When a neutral N atom on C's site in clean diamond(001)-2×1 (1.01 nm² cell) is calculated with RPBE//r²SCAN+rVV10 (remark: r2SCAN+rVV10 missed its lab check; a carrier lies partly on the slab's underside; a structure isn't fully relaxed; includes a rearrangement of the surface; its electronic state is in doubt; the reference's carrier lies at the surface, so it depends on that one's depth), the energy of the atom in the third layer under a dimer row relative to the ninth layer is -1.86 eV.